Calculated properties

* Sr2CeO4 (distrontium cerium oxide) (space group Pbam, #55), (100) slab, 6.1-Å-thick slab: HSE electron affinity 2.53 eV
* ScAsTe (space group Pnma, #62), (010) slab, 7.8-Å-thick slab: r²SCAN electron affinity 4.30 eV
* YAgSnTe3 (space group P21/m), (100) surface, 8.5 Å film: HSE electron affinity 3.54 eV
* AgBO2 (silver metaborate) (space group C2/c, #15), (001) slab, 11.4-Å-thick slab: r²SCAN electron affinity 4.41 eV
* CdMgSSe (space group Pm, #6), (010) slab, 18.7-Å-thick slab: GGA-PBEsol electron affinity 4.21 eV
* Cs2PuO2Cl4 (dicesium plutonyl tetrachloride) (space group C2/m, #12), (001) slab, 11.8-Å-thick slab: GGA-PBEsol electron affinity 5.39 eV
* ordered PtS0.75Se1.25 (space group Cm, #8), free-standing 2D crystal, layer number N = 1: mTASK (remark: doubtful) electron affinity 3.61 eV
* ordered Mg0.25Zn0.75O (space group C2/m, #12), (001) slab, 11.1-Å-thick slab: HSE electron affinity 3.49 eV
* CuSe2Cl (space group P2_1/c, #14), free-standing 2D crystal, 2-layer stack: r2SCAN+D3(BJ)-ATM electron affinity 4.91 eV
* PtSrTeO6 (space group P312, #149), (11-20) slab, 7.9-Å-thick slab: r²SCAN electron affinity 5.25 eV
* BiCsSTe (space group R3m, #160), (11-20) slab, 13.0-Å-thick slab: sX-LDA electron affinity 2.51 eV
* GaAlIn2S3Se, free-standing 2D crystal: PBEsol+D3 (remark: doubtful) electron affinity 4.15 eV
* HgCd2O3 (space group R-3m, #166), (11-20) slab, 5.1-Å-thick slab: HSE electron affinity 4.08 eV
* Pt2Se3Te (space group C2/m), sheet, 2 layers: mTASK electron affinity 4.06 eV
* IrAsTe (space group P2_1/c, #14), (010) slab, 12.3-Å-thick slab: SCAN+rVV10 electron affinity 4.81 eV
* LaSeO3F (space group P21/m), (001) surface, 6.7 Å film: TASK electron affinity 0.41 eV
* LuYS3 (space group Cmcm, #63), (110) slab, 10.7-Å-thick slab: HSE electron affinity 4.12 eV
* HfCu2Tl2S4 (space group C2/m, #12), (010) slab, 3.7-Å-thick slab: GGA-PBEsol electron affinity 4.35 eV
* Lu2CAt2 (space group P-3m1), sheet, 3 layers: r2SCAN+D3(BJ) electron affinity 4.07 eV
* Ag2GeSSe2 (space group Cmc2_1, #36), (010) slab, 3.6-Å-thick slab: r²SCAN electron affinity 3.76 eV
* CsAgSnCl6 (space group P312), (11-20) surface, 10.2 Å film: HSE electron affinity 4.56 eV
* Hg4CdSSe4 (space group I-4m2, #119), (100) slab, 8.6-Å-thick slab: vdW-DF2 electron affinity 5.16 eV
* AuAsTe (space group Pca2_1, #29), free-standing 2D crystal, 2-layer stack: r2SCAN+D3(BJ) electron affinity 4.18 eV
* ordered Sc0.2In0.8N, thin film exposing the (100) face, ~7 Å thick ({310} of the parent cubic lattice), outermost In replaced by Ga: r²SCAN electron affinity 4.94 eV
* TiBa2S3Se (space group Immm, #71), (010) slab, 7.3-Å-thick slab: r²SCAN electron affinity 4.20 eV
* Mg2Pb3S3Se2 (space group R3m), (11-20) surface, 4.0 Å film: HSE electron affinity 2.64 eV
* Cs2ReFBr5 (space group I4mm), (100) surface, 3.7 Å film: r2SCAN+D3(BJ) (remark: not the ground state) electron affinity 3.82 eV
* AlNbO4 (aluminum orthoniobate) (space group P2/c, #13), (001) slab, 9.7-Å-thick slab: DFT-LDA electron affinity 4.34 eV
* HfBaSe3 (space group Cmcm, #63), (001) slab, 10.4-Å-thick slab: optB88-vdW electron affinity 3.38 eV
* CdClI (space group P21/m), sheet, 3 layers: HSE06+D3 electron affinity 3.44 eV
* PbSn2S2Se (space group Cmc21), (110) surface, 5.7 Å film: HISS electron affinity 2.98 eV
* InZnVF6 (space group P312), (11-20) surface, 8.0 Å film: GGA-PBEsol electron affinity 4.51 eV